Within DFT (r2SCAN), an O atom (bonded to 3 Ga; 2.52 Å from the defect) at an O vacancy holding one H (charge +1; as H on metal; the missing O was bonded to 1 In and 2 Ga; nearest metals Ga at 2.0 Å, In at 2.1 Å, Ga at 2.2 Å, Ga at 3.1 Å and In at 3.6 Å) in a-InGaZnO (In:Ga:Zn = 1:4:1) (remark: not checked against measurements; a learned potential made the glass; without the cell's charged background, about 0.2 eV higher per unit of positive charge; with the core hole its sign may differ) is found to have an O 1s BE shift (initial state only) vs. mean O BE of the defect-free film of 0.00 eV and an initial-state ΔBE(O 1s) vs. the same atom without the defect of -0.40 eV.
Within DFT (r2SCAN), an O atom (bonded to 2 In and 2 Zn; 2.89 Å from the defect) at an O vacancy holding two H (charge 0; as two H on metals; the missing O was bonded to 3 In and 1 Zn; nearest metals In at 1.7 Å, Zn at 2.3 Å, In at 2.4 Å, In at 2.7 Å and In at 3.6 Å) in amorphous In-Zn oxide (In:Zn = 1:3) (remark: not checked against measurements; a learned potential made the glass; with the core hole its sign may differ) is found to have an O 1s BE shift (initial state only) vs. mean O BE of the defect-free film of -0.07 eV and an initial-state ΔBE(O 1s) vs. the same atom without the defect of -0.03 eV.
An O atom (bonded to 2 In and 1 Ga; 3.10 Å from the defect) (the lower in shift of 2 such) at an O vacancy holding one H (charge -1; as H on metal; the missing O was bonded to 1 In and 2 Ga; nearest metals Ga at 1.8 Å, In at 2.1 Å, Ga at 2.4 Å, In at 3.0 Å and Ga at 3.6 Å) in amorphous oxide of In and Ga in the atomic ratio 1:2 was studied in DFT (r2SCAN) (remark: not checked against measurements; a learned potential made the glass; it may ionize in a larger cell; metals trap two of the electrons, and in HSE06 such forms are almost never as stable as charge +1; without the cell's charged background, about 0.2 eV higher per unit of positive charge; with the core hole its sign may differ), where its O 1s BE shift (initial state only) vs. mean O BE of the defect-free film equals -0.45 eV and its initial-state ΔBE(O 1s) vs. the same atom without the defect equals -0.19 eV.
An O atom (bonded to 3 In and 1 Zn; 2.77 Å from the defect) at an O vacancy (charge +2; the missing O was bonded to 3 In; nearest metals In at 2.3 Å, In at 2.7 Å, In at 2.8 Å, Zn at 2.9 Å and Zn at 3.0 Å) in amorphous oxide of In and Zn in the atomic ratio 2:1 was studied in DFT (r2SCAN) (remark: not checked against measurements; a learned potential made the glass; includes a lasting rearrangement of the glass; without the cell's charged background, about 0.2 eV higher per unit of positive charge; with the core hole its sign may differ), where its O 1s BE shift (initial state only) vs. mean O BE of the defect-free film equals 0.10 eV and its initial-state ΔBE(O 1s) vs. the same atom without the defect equals 0.33 eV.
An O atom (bonded to 2 Ga and 1 Zn; 2.84 Å from the defect) at an O vacancy (charge +2; the missing O was bonded to 1 Ga and 3 Zn; nearest metals Zn at 2.2 Å, Ga at 2.3 Å, Zn at 2.5 Å, Zn at 2.6 Å and Ga at 3.1 Å) in a-InGaZnO (In:Ga:Zn = 1:3:6) was studied in DFT (r2SCAN) (remark: not checked against measurements; a learned potential made the glass; includes a lasting rearrangement of the glass; without the cell's charged background, about 0.2 eV higher per unit of positive charge; with the core hole its sign may differ), where its O 1s BE shift (initial state only) vs. mean O BE of the defect-free film equals 0.70 eV and its initial-state ΔBE(O 1s) vs. the same atom without the defect equals 0.16 eV.
Within DFT (r2SCAN), an O atom (bonded to 1 In, 1 Ga and 2 Zn; 2.79 Å from the defect) at an O vacancy holding one H (charge -1; as H on metal; the missing O was bonded to 3 In and 1 Ga; nearest metals Ga at 1.6 Å, In at 1.8 Å, In at 2.3 Å, In at 2.7 Å and In at 3.4 Å) in a-InGaZnO (In:Ga:Zn = 3:1:1) (remark: not checked against measurements; a learned potential made the glass; metals trap two of the electrons, and in HSE06 such forms are almost never as stable as charge +1; without the cell's charged background, about 0.2 eV higher per unit of positive charge; with the core hole its sign may differ) is found to have an O 1s BE shift (initial state only) vs. mean O BE of the defect-free film of -0.19 eV and an initial-state ΔBE(O 1s) vs. the same atom without the defect of -0.18 eV.
Within DFT (r2SCAN), an O atom (bonded to 1 Ga and 2 Zn; to 1 Ga and 3 Zn without the defect; 2.80 Å from the defect) at an O vacancy holding one H (charge +1; as H on metal; the missing O was bonded to 4 Zn; nearest metals Zn at 1.7 Å, Zn at 2.0 Å, Zn at 2.2 Å, Zn at 2.7 Å and Zn at 3.2 Å) in amorphous Ga-Zn oxide (Ga:Zn = 1:2) (remark: not checked against measurements; a learned potential made the glass; without the cell's charged background, about 0.2 eV higher per unit of positive charge; with the core hole its sign may differ) is found to have an O 1s BE shift (initial state only) vs. mean O BE of the defect-free film of 0.16 eV and an initial-state ΔBE(O 1s) vs. the same atom without the defect of 0.12 eV.
Within DFT (r2SCAN), an O atom (bonded to 4 In; 3.54 Å from the defect) at interstitial H (charge -1; as a hydroxyl; nearest metals In at 2.8 Å, In at 2.8 Å, In at 3.0 Å, In at 3.0 Å and In at 3.2 Å) in amorphous In-Ga oxide (In:Ga = 2:1) (remark: not checked against measurements; a learned potential made the glass; metals trap two of the electrons, and in HSE06 such forms are almost never as stable as charge +1; includes a lasting rearrangement of the glass; without the cell's charged background, about 0.2 eV higher per unit of positive charge; with the core hole its sign may differ) is found to have an O 1s BE shift (initial state only) vs. mean O BE of the defect-free film of -0.01 eV and an initial-state ΔBE(O 1s) vs. the same atom without the defect of 0.03 eV.
An O atom (bonded to 4 In; 3.72 Å from the defect) at interstitial H (charge -1; as H on metal; nearest metals Zn at 1.8 Å, In at 1.9 Å, In at 2.3 Å, Zn at 2.8 Å and Zn at 3.2 Å) in amorphous oxide of In and Zn in the atomic ratio 1:2 was studied in DFT (r2SCAN) (remark: not checked against measurements; a learned potential made the glass; usually not the lowest form at this charge; includes a lasting rearrangement of the glass; without the cell's charged background, about 0.2 eV higher per unit of positive charge; with the core hole its sign may differ), where its O 1s BE shift (initial state only) vs. mean O BE of the defect-free film equals 0.05 eV and its initial-state ΔBE(O 1s) vs. the same atom without the defect equals -0.04 eV.
An O atom (bonded to 2 In and 2 Zn; 3.75 Å from the defect) at an O vacancy with one H 2.5 Å away (charge -1; as H on metal; the missing O was bonded to 2 In and 2 Zn; the metals nearest to the vacant site are In at 1.6 Å, In at 1.9 Å, In at 2.5 Å, Zn at 2.5 Å and Zn at 2.8 Å) in amorphous In-Ga-Zn oxide (In:Ga:Zn = 5:1:6) was studied in DFT (r2SCAN) (remark: not checked against measurements; a learned potential made the glass; it may ionize in a larger cell; metals trap two of the electrons, and in HSE06 such forms are almost never as stable as charge +1; includes a lasting rearrangement of the glass; without the cell's charged background, about 0.2 eV higher per unit of positive charge; with the core hole its sign may differ), where its O 1s BE shift (initial state only) vs. mean O BE of the defect-free film equals -0.35 eV and its initial-state ΔBE(O 1s) vs. the same atom without the defect equals -0.10 eV.
An O atom (bonded to 3 In; 3.19 Å from the defect) at an O vacancy (charge +2; the missing O was bonded to 1 In and 2 Ga; nearest metals Ga at 1.9 Å, Ga at 2.1 Å, In at 2.1 Å, In at 3.3 Å and Ga at 3.5 Å) in a-InGaZnO (In:Ga:Zn = 3:2:1) was studied in DFT (r2SCAN) (remark: not checked against measurements; a learned potential made the glass; includes a lasting rearrangement of the glass; without the cell's charged background, about 0.2 eV higher per unit of positive charge; with the core hole its sign may differ), where its O 1s BE shift (initial state only) vs. mean O BE of the defect-free film equals -0.01 eV and its initial-state ΔBE(O 1s) vs. the same atom without the defect equals 0.20 eV.
Within DFT (r2SCAN), an O atom (bonded to 1 In and 2 Ga; 2.96 Å from the defect) at an O vacancy holding one H (charge -1; as H on metal; the missing O was bonded to 2 Ga and 1 Zn; nearest metals Ga at 1.6 Å, Zn at 1.7 Å, Ga at 1.9 Å, Ga at 2.9 Å and Zn at 3.4 Å) in a-InGaZnO (In:Ga:Zn = 1:3:2) (remark: not checked against measurements; a learned potential made the glass; it may ionize in a larger cell; metals trap two of the electrons, and in HSE06 such forms are almost never as stable as charge +1; without the cell's charged background, about 0.2 eV higher per unit of positive charge; with the core hole its sign may differ) is found to have an O 1s BE shift (initial state only) vs. mean O BE of the defect-free film of -0.33 eV and an initial-state ΔBE(O 1s) vs. the same atom without the defect of -0.05 eV.
An O atom (bonded to 2 Ga and 1 Zn; 2.84 Å from the defect) at an O vacancy holding one H (charge -1; as H on metal; the missing O was bonded to 2 Ga and 1 Zn; nearest metals Ga at 1.7 Å, Zn at 2.0 Å, Ga at 2.5 Å, Zn at 3.0 Å and Ga at 3.1 Å) in amorphous Ga-Zn oxide (Ga:Zn = 2:1) was studied in DFT (r2SCAN) (remark: not checked against measurements; a learned potential made the glass; metals trap two of the electrons; without the cell's charged background, about 0.2 eV higher per unit of positive charge; with the core hole its sign may differ), where its O 1s BE shift (initial state only) vs. mean O BE of the defect-free film equals 0.14 eV and its initial-state ΔBE(O 1s) vs. the same atom without the defect equals 0.11 eV.
Within DFT (r2SCAN), an O atom (bonded to 4 Zn; 3.50 Å from the defect) at interstitial H (charge -1; as H on metal; nearest metals Zn at 1.7 Å, Zn at 1.7 Å, Zn at 2.2 Å, Zn at 2.8 Å and Zn at 3.4 Å) in amorphous oxide of Ga and Zn in the atomic ratio 1:5 (remark: not checked against measurements; a learned potential made the glass; usually not the lowest form at this charge; without the cell's charged background, about 0.2 eV higher per unit of positive charge; with the core hole its sign may differ) is found to have an O 1s BE shift (initial state only) vs. mean O BE of the defect-free film of -0.02 eV and an initial-state ΔBE(O 1s) vs. the same atom without the defect of 0.03 eV.
An O atom (bonded to 3 Ga; 3.99 Å from the defect) at an O vacancy (charge 0; the missing O was bonded to 3 Ga and 1 Zn; nearest metals Ga at 1.6 Å, Ga at 1.8 Å, Ga at 2.1 Å, Zn at 2.7 Å and Ga at 3.5 Å) in amorphous oxide of Ga and Zn in the atomic ratio 5:1 was studied in DFT (r2SCAN) (remark: not checked against measurements; a learned potential made the glass; with the core hole its sign may differ), where its O 1s BE shift (initial state only) vs. mean O BE of the defect-free film equals 0.26 eV and its initial-state ΔBE(O 1s) vs. the same atom without the defect equals 0.14 eV.
An O atom (bonded to 4 Zn; 3.61 Å from the defect) at an O vacancy holding one H (charge +1; as H on metal; the missing O was bonded to 1 In, 1 Ga and 2 Zn; nearest metals Ga at 1.8 Å, Zn at 2.2 Å, In at 2.5 Å, Zn at 2.9 Å and Ga at 3.2 Å) in amorphous In-Ga-Zn oxide (In:Ga:Zn = 1:1:2) was studied in DFT (r2SCAN) (remark: not checked against measurements; a learned potential made the glass; without the cell's charged background, about 0.2 eV higher per unit of positive charge; with the core hole its sign may differ), where its O 1s BE shift (initial state only) vs. mean O BE of the defect-free film equals 0.35 eV and its initial-state ΔBE(O 1s) vs. the same atom without the defect equals 0.06 eV.
An O atom (bonded to 1 Ga and 2 Zn; to 1 Ga and 3 Zn without the defect; 3.89 Å from the defect) at interstitial H (charge -1; as a hydroxyl; nearest metals Zn at 2.4 Å, Zn at 2.5 Å, Ga at 2.6 Å, Ga at 2.7 Å and Zn at 2.7 Å) in amorphous oxide of Ga and Zn in the atomic ratio 1:1 was studied in DFT (r2SCAN) (remark: not checked against measurements; a learned potential made the glass; metals trap two of the electrons; includes a lasting rearrangement of the glass; without the cell's charged background, about 0.2 eV higher per unit of positive charge; with the core hole its sign may differ), where its O 1s BE shift (initial state only) vs. mean O BE of the defect-free film equals 0.03 eV and its initial-state ΔBE(O 1s) vs. the same atom without the defect equals -0.33 eV.
Within DFT (r2SCAN), an O atom (bonded to 4 Zn; 2.79 Å from the defect) at interstitial H (charge -1; as H on metal; nearest metals Zn at 1.7 Å, Zn at 1.8 Å, Zn at 2.2 Å, Zn at 2.7 Å and Zn at 2.7 Å) in amorphous oxide of In and Zn in the atomic ratio 1:5 (remark: not checked against measurements; a learned potential made the glass; usually not the lowest form at this charge; without the cell's charged background, about 0.2 eV higher per unit of positive charge; with the core hole its sign may differ) is found to have an O 1s BE shift (initial state only) vs. mean O BE of the defect-free film of -0.07 eV and an initial-state ΔBE(O 1s) vs. the same atom without the defect of -0.19 eV.
An O atom (bonded to 1 In, 1 Ga and 1 Zn; 3.74 Å from the defect) at an O vacancy (charge 0; the missing O was bonded to 1 In and 2 Ga; nearest metals Ga at 1.5 Å, Ga at 1.8 Å, In at 2.9 Å, In at 2.9 Å and Zn at 3.2 Å) in amorphous In-Ga-Zn oxide (In:Ga:Zn = 1:2:1) was studied in DFT (r2SCAN) (remark: not checked against measurements; a learned potential made the glass; with the core hole its sign may differ), where its O 1s BE shift (initial state only) vs. mean O BE of the defect-free film equals -0.15 eV and its initial-state ΔBE(O 1s) vs. the same atom without the defect equals 0.04 eV.
An O atom (bonded to 3 In; 3.11 Å from the defect) at an O vacancy holding one H (charge -1; as H on metal; the missing O was bonded to 4 In; nearest metals In at 2.0 Å, In at 2.0 Å, In at 2.5 Å, In at 2.5 Å and Zn at 3.4 Å) in a-InGaZnO (In:Ga:Zn = 10:1:1) was studied in DFT (r2SCAN) (remark: not checked against measurements; a learned potential made the glass; it may ionize in a larger cell; metals trap two of the electrons, and in HSE06 such forms are almost never as stable as charge +1; without the cell's charged background, about 0.2 eV higher per unit of positive charge; with the core hole its sign may differ), where its O 1s BE shift (initial state only) vs. mean O BE of the defect-free film equals -0.45 eV and its initial-state ΔBE(O 1s) vs. the same atom without the defect equals 0.17 eV.
Within DFT (r2SCAN), an O atom (bonded to 4 In; 3.83 Å from the defect) at interstitial H (charge -1; as H on metal; nearest metals In at 1.8 Å, In at 2.1 Å, In at 2.8 Å, Ga at 3.1 Å and In at 3.2 Å) in a-InGaZnO (In:Ga:Zn = 2:1:1) (remark: not checked against measurements; a learned potential made the glass; usually not the lowest form at this charge; without the cell's charged background, about 0.2 eV higher per unit of positive charge; with the core hole its sign may differ) is found to have an O 1s BE shift (initial state only) vs. mean O BE of the defect-free film of 0.01 eV and an initial-state ΔBE(O 1s) vs. the same atom without the defect of 0.20 eV.
An O atom (bonded to 3 Ga; 2.06 Å from the defect) at an O vacancy (charge +2; the missing O was bonded to 3 Ga; nearest metals Ga at 1.6 Å, Ga at 2.5 Å, Ga at 2.7 Å, Ga at 3.2 Å and Ga at 3.3 Å) in Ga<sub>2</sub>O<sub>3</sub> (amorphous) was studied in DFT (r2SCAN) (remark: not checked against measurements; a learned potential made the glass; without the cell's charged background, about 0.2 eV higher per unit of positive charge; with the core hole its sign may differ), where its O 1s BE shift (initial state only) vs. mean O BE of the defect-free film equals 1.32 eV and its initial-state ΔBE(O 1s) vs. the same atom without the defect equals 0.86 eV.
Within DFT (r2SCAN), an O atom (bonded to 3 Ga; 2.86 Å from the defect) at an O vacancy (charge +2; the missing O was bonded to 1 In and 2 Ga; nearest metals In at 2.3 Å, Ga at 2.5 Å, Ga at 2.9 Å, Ga at 3.1 Å and Ga at 3.3 Å) in amorphous oxide of In and Ga in the atomic ratio 1:5 (remark: not checked against measurements; a learned potential made the glass; includes a lasting rearrangement of the glass; without the cell's charged background, about 0.2 eV higher per unit of positive charge; with the core hole its sign may differ) is found to have an O 1s BE shift (initial state only) vs. mean O BE of the defect-free film of 0.02 eV and an initial-state ΔBE(O 1s) vs. the same atom without the defect of 0.02 eV.
Within DFT (r2SCAN), an O atom (bonded to 1 In and 2 Ga; 3.81 Å from the defect) at an O vacancy (charge +2; the missing O was bonded to 2 In and 1 Ga; nearest metals Ga at 2.0 Å, In at 2.4 Å, In at 2.4 Å, Zn at 3.1 Å and Ga at 3.3 Å) in a-InGaZnO (In:Ga:Zn = 2:1:2) (remark: not checked against measurements; a learned potential made the glass; without the cell's charged background, about 0.2 eV higher per unit of positive charge; with the core hole its sign may differ) is found to have an O 1s BE shift (initial state only) vs. mean O BE of the defect-free film of 0.70 eV and an initial-state ΔBE(O 1s) vs. the same atom without the defect of 0.46 eV.